DFT results

Calculations on an O atom (bonded to 1 Ga and 3 Zn; 3.39 Å from the defect) at interstitial H (charge -1; as H on metal; nearest metals Zn at 1.6 Å, Zn at 1.7 Å, Ga at 2.7 Å, In at 2.9 Å and In at 3.3 Å) in amorphous InGaZnO4 (cooled at 3 K/ps) with HSE06 on r2SCAN geometries (remark: such values missed their lab check; a learned potential made the glass; usually not the lowest form at this charge) yield a ¹⁷O quadrupolar coupling constant C_Q of -2.78 MHz.